Calculated properties

With r2SCAN+SOC, we obtain for nitrogen-site chlorine (3-fold site) in BaHf3N4 (space group P6_3/mmc) (substitution level 1/24) (remark: doubtful: it includes the strain energy of another functional's geometry) a substitution energy of 1.94 eV. With GAM, we obtain for copper-site bismuth in delafossite copper indium oxide (space group R-3m) (substitution level 1/7) a substitution energy of 1.23 eV. With DFT-PBEsol, we obtain for germanium-site indium in kesterite-type Cu2ZnGeTe4 (substitution level 1/5) (remark: doubtful) a substitution energy of -0.58 eV. Calculations on Au substituting for Co in hexagonal MnCoGe (space group P63/mmc) (1 in 12) with DFT-r2SCAN yield a substitution energy of 0.90 eV. Calculations on platinum-site indium in 1T-platinum ditelluride (substitution level 1/9) with DFT-PBEsol (remark: doubtful: it relaxed to a cell whose proportions differ from the given one's by over 8%) yield a substitution energy of 1.11 eV. Calculations on calcium-site titanium in Ba3CaPd (space group R-3m) (substitution level 1/7) with DFT-PBEsol yield a substitution energy of 2.76 eV. Calculations on iridium-site gold in A15 V3Ir (substitution level 1/8) with r2SCAN+rVV10 yield a substitution energy of 1.87 eV. With DFT-PBEsol, we obtain for sulfur-site selenium (next to 4 Cd) in CdZnS2 (space group Pmm2) (substitution level 1/12) a substitution energy of 0.25 eV. With DFT-PBEsol, we obtain for phosphorus-site tellurium (site 2 of 3) in In6N2P3Sb (space group Pm) (substitution level 1/6) a substitution energy of 0.29 eV. With DFT (LDA), we obtain for antimony-site indium in Pt5SnSb (space group P4/mmm) (substitution level 1/4) a substitution energy of -0.27 eV. Calculations on indium-site gallium in ScAg2In4 (space group P4/mmm) (substitution level 1/16) with DFT-HSE06 (remark: doubtful: it includes the strain energy of another functional's geometry) yield a substitution energy of 0.08 eV. Calculations on molybdenum-site niobium in Mo2RhCo (space group P4/mmm) (substitution level 1/16) with BLYP (remark: doubtful: it includes the strain energy of another functional's geometry) yield a substitution energy of -0.44 eV. Calculations on Ge substituting for Sn in α-SnO (space group P4/nmm) (1 in 16) with DFT-HSE06 (remark: doubtful: it includes the strain energy of another functional's geometry) yield a substitution energy of 0.50 eV. Calculations on niobium-site tin in Heusler NbCo2Al (space group Fm-3m) (substitution level 1/8) with MACE-MPA-0 (machine-learned potential) yield a substitution energy of 1.10 eV. With r2SCAN+rVV10, we obtain for potassium-site strontium in potassium carbodiimide (K2CN2) (space group C2/m) (substitution level 1/14) a substitution energy of 0.92 eV. Calculations on indium-site tin in Ni9InSb2 (space group P4/mmm) (substitution level 1/4) with DFT-r2SCAN yield a substitution energy of -0.20 eV. With OFR2, we obtain for aluminum-site tin (site 2 of 4) in Sr3MgAl8 (space group R3m) (substitution level 1/32) (remark: doubtful: it includes the strain energy of another functional's geometry) a substitution energy of -0.40 eV. Calculations on boron-site aluminum in Sc2Ni6B (space group Fm-3m) (substitution level 1/4) with DFT-HSE06 yield a substitution energy of 1.18 eV. Calculations on Se substituting for Te in Y5Ni2Te (space group Fmmm) (1 in 4) with DFT-HSE06 yield a substitution energy of -0.25 eV. Calculations on manganese-site copper in CrMnPd6 (space group P4/mmm) (substitution level 1/4) with DFT-r2SCAN yield a substitution energy of 1.23 eV. Calculations on gallium-site tin in Ag2Ga2Se3Te (space group C2) (substitution level 1/8) with DFT-r2SCAN yield a substitution energy of 1.43 eV. Calculations on platinum-site niobium (site 3 of 3) in Pt3Al (space group P4/mbm) (substitution level 1/24) with DFT-PBEsol yield a substitution energy of -0.68 eV. Calculations on Cl substituting for Te (next to 3 Sn) in HfSnSe2Te2 (space group P3m1) (1 in 8) with rev-vdW-DF2 yield a substitution energy of -1.61 eV. With DFT-PBEsol, we obtain for Sn substituting for Ti (site 3 of 3) in Cr2Ti3CN4 (space group R3m) (1 in 12) a substitution energy of 6.47 eV.